DFT results

Q: What does HSE06 hybrid DFT give for Pb2In3GaO8 in R-3m?
A: The energy of mixing from PbIn2O4 and PbGa2O4 in the Fd-3m structure is -12.45 meV/atom.